First-principles data

With sX-LDA, we obtain for Cd2HgSe3 (space group P3m1) a theoretical direct band gap of 0.621 eV.